Computed values

Cu$_{3}$B$_{7}$O$_{13}$Cl [No. 219] was studied in DFT-r2SCAN, where its electron density of states mass equals 31 m_e, its effective density of conduction states at 300 K equals 4.3e+21 per cm³, its distance to the next conduction band of its spin equals 0.00 eV, its hole mass equals 2.5 m_e, its hole density of states mass equals 12 m_e and its effective density of valence states at 300 K equals 1.1e+21 per cm³.